Computed values

We ran HISS on Pd4Cu3Ga2 (10-10) (P-3m1) (14.5 Å thin film) and found that its E_vac − EF is 4.50 eV.
We ran DFT (PBEsol) on BaAgF6 (010) (C2/m) (3.8 Å thin film) and found that its E_vac − EF is 7.52 eV.
When Hf4MoPd (110) (P4/mmm) (9.4 Å thin film) is calculated with HSE06 hybrid DFT, the E_vac − EF is 4.28 eV.
We ran DFT (PBEsol) on the (010) surface of Y2Al (Pnma) (10.1 Å film) and found that its E_vac − EF is 3.56 eV.
When the (110) surface of CoCu3Al (I4mm) (3.8 Å film) is calculated with HSE06 hybrid DFT, the E_vac − EF is 4.52 eV.
We ran DFT (PBEsol) on As on the Se site (site 2 of 2) in a sheet of Mo2SSe2Te (1 of 12 replaced) (remark: doubtful) and found that its E_vac − EF is 4.78 eV.
When Ni3Ga2Al (110) (P4/mmm) (8.1 Å thin film) is calculated with HSE06 hybrid DFT (remark: doubtful), the E_vac − EF is 4.77 eV.
We ran DFT-LDA on a (001)-oriented film of Pd2Te (roughly 12 Å in thickness, outermost Pd sites occupied by Ni) and found that its E_vac − EF is 4.65 eV.
We ran DFT-LDA on the (010) surface of Hf3Ti2In (Cmmm) (13.2 Å film) and found that its E_vac − EF is 3.60 eV.
When the (110) surface of In2SbSe (P4/mmm) (14.8 Å film) is calculated with HSE06 hybrid DFT (remark: doubtful), the E_vac − EF is 4.39 eV.
When the (010) surface of MnPt2Zn8 (Immm) (10.5 Å film) is calculated with r2SCAN+rVV10 (remark: not the ground state), the E_vac − EF is 4.47 eV.
When Sn3AsTe2 (110) (I4/mmm) (9.1 Å thin film) is calculated with DFT (PBEsol), the E_vac − EF is 4.53 eV.
We ran DFT (PBEsol) on MgZr (101) (P4/nmm) (8.7 Å thin film) and found that its E_vac − EF is 3.63 eV.
We ran DFT (PBEsol) on MnNiGe (001) (Pnma) (10.5 Å thin film) and found that its E_vac − EF is 4.44 eV.
When Cu5Sb (010) (C2/m) (5.6 Å thin film) is calculated with DFT-LDA, the E_vac − EF is 4.67 eV.
When LaSc5Rh4 (101) (P4/mmm) (12.6 Å thin film) is calculated with rMS-RPBEl, the E_vac − EF is 3.27 eV.
We ran SG4 on Hf3IrAu2Al3 (10-10) (P-62m) (5.8 Å thin film) and found that its E_vac − EF is 3.53 eV.
When a (110)-oriented film of Y3Zn2Ga (film thickness ~8 Å) is calculated with HSE06 hybrid DFT, the E_vac − EF is 3.70 eV.
We ran DFT (PBEsol) on TiNbCN (110) (I4_1md) (7.7 Å thin film) and found that its E_vac − EF is 3.56 eV.
When the (100) surface of TiPdAu2 (Pmmn) (4.7 Å film) is calculated with DFT (PBEsol), the E_vac − EF is 4.99 eV.
When the (100) surface of CaRuAsF (P4/nmm) (6.0 Å film) is calculated with rev-vdW-DF2, the E_vac − EF is 4.04 eV.
We ran DFT (PBEsol) on LaPdCuGa (11-20) (R3m) (4.3 Å thin film) and found that its E_vac − EF is 3.90 eV.
When the (001) surface of Ti4C2O (C2/m) (4.6 Å film) is calculated with DFT (PBEsol), the E_vac − EF is 4.63 eV.
We ran r2SCAN+D3(BJ)-ATM on Nb11Mo (010) (Cmmm) (13.8 Å thin film) and found that its E_vac − EF is 4.59 eV.